First-principles data

According to r²SCAN+rVV10, Sc2Hf3N4 (space group P-3m1) (partner: Mg(0001), face: (0 0 1)) has an interfacial adhesion work W_adh with Mg(0001) at the r²SCAN+rVV10 level of 3.09 J/m^2, a W_ad/W_coh with Mg(0001) (r²SCAN+rVV10) of 2.185 and a γ_int with Mg(0001) (r²SCAN+rVV10) of 0.37 J/m^2.